[rev-vdW-DF2] H2 adsorbed on Si-terminated tetragonal MoSi2(112) precovered with 12.1 Si per nm², 1.24 nm² cell: net charge of the adsorbed species by Bader analysis = -0.01 e, work-function difference between the surface with and without the adsorbate = 0.00 eV, highest harmonic vibrational frequency of the adsorbate = 4259 cm^-1
[rev-vdW-DF2] cyclo[CH2CHCHCHCHCH] adsorbed on Rh(111) precovered with 7.9 CO per nm², 1.01 nm² surface supercell: net charge of the adsorbed species by Bader analysis = 0.23 e, work-function difference between the surface with and without the adsorbate = -0.95 eV, highest harmonic vibrational frequency of the adsorbate = 3115 cm^-1
[rev-vdW-DF2] cyclo[C(CC)CHCH(O)CHCH] adsorbed on Ru(10-11): net charge of the adsorbed species by Bader analysis = -1.54 e, ΔΦ upon adsorption (1 adsorbate per 0.93 nm²) = -0.63 eV, highest harmonic vibrational frequency of the adsorbate = 3066 cm^-1
[r²SCAN+rVV10] TiBr4 adsorption complex on OH-covered amorphous Al2O3, with 7.2 OH groups/nm², molecularly adsorbed at 0.90 per nm² (remark: partly dissociated, with a bond stretched by over 18%; one small patch, and a learned potential made the glass; the surface is metastable, as it has a lower form; a bond of the surface opens): net charge of the adsorbed species by Bader partitioning = -0.21 e, adsorption-induced change in vacuum level, ΔE_vac = 1.18 eV
[rev-vdW-DF2] CH3N(C)CH2CN(CH)CH3 adsorbed on Ni(111): net charge of the adsorbed species by Bader analysis = -0.71 e, ΔΦ upon adsorption (1 adsorbate per 0.85 nm²) = -1.90 eV, highest harmonic vibrational frequency of the adsorbate = 3039 cm^-1
[rev-vdW-DF2] SiClN(C(CH3)(NCH3))(CH3) adsorbed on Si-terminated MnP-type RhSi(011) (axes b < a < c): net charge of the adsorbed species by Bader analysis = 0.21 e, ΔΦ upon adsorption (1 adsorbate per 1.58 nm²) = -1.05 eV, highest harmonic vibrational frequency of the adsorbate = 3086 cm^-1
[rev-vdW-DF2] CH3NHCHCH adsorbed on Co/Si-terminated CoSi(100): net charge of the adsorbed species by Bader analysis = -0.65 e, ΔΦ upon adsorption (1 adsorbate per 1.17 nm²) = -0.63 eV, highest harmonic vibrational frequency of the adsorbate = 3447 cm^-1
[r²SCAN+rVV10] SiMe3(OH) adsorbed on hydroxylated monoclinic HfO2(-111), with 2.3 terminal OH and 2.3 bridging OH per nm², coverage 0.76 per nm², intact: net charge of the adsorbed species by Bader partitioning = 0.01 e, adsorption-induced change in vacuum level, ΔE_vac = -0.49 eV